Simulation summary

Mg-Ru-Pd-In compound MgRuPdIn (F-43m), (111) biaxial strain, ε = -0.8% | HSE (remark: without LO-TO splitting) | top zone-centre optical mode 287 cm^-1